{"formula": "a-In–Ga–Zn–O with cation ratio In:Ga:Zn = 5:1:3", "case": "O atom (bonded to 1 Ga and 3 Zn at 1.82 to 2.06 Å), quenched, defect-free, sample ID 6", "xc": "HSE06 on r2SCAN geometries", "remark": "such values missed their lab check; a learned potential made the glass; the sign means little, as η is near 1", "¹⁷O quadrupole coupling C_Q (eQV_zz/h) [MHz]": 1.74}